harmonic transition-state theory on r2SCAN+rVV10//rev-vdW-DF2 predicts that the reaction CH3NH2* → CH3* + NH2* on Ru(10-11) (remark: the same calculation in rev-vdW-DF2 missed its lab check on barriers) has a 200 °C forward rate constant, log10(k/s⁻¹) of -4.2, a 300 °C forward rate constant, log10(k/s⁻¹) of -1.2, a 400 °C forward rate constant, log10(k/s⁻¹) of 1.0, a base-10 logarithm of the per-site reverse rate constant in s⁻¹ at 300 °C and unit coverages of -10.4 and a log₁₀ of the surface reaction probability per collision from the gas phase at 300 °C of -4.5.

harmonic transition-state theory on r2SCAN+rVV10//rev-vdW-DF2 gives the reaction CH3CCH* → CH2CCH* + H* on Mo(110) (remark: the same calculation in rev-vdW-DF2 missed its lab check on barriers) a 200 °C forward rate constant, log10(k/s⁻¹) of 6.8, a 300 °C forward rate constant, log10(k/s⁻¹) of 7.9, a 400 °C forward rate constant, log10(k/s⁻¹) of 8.7, a base-10 logarithm of the per-site reverse rate constant in s⁻¹ at 300 °C and unit coverages of 7.8 and a log₁₀ of the surface reaction probability per collision from the gas phase at 300 °C of 0.0.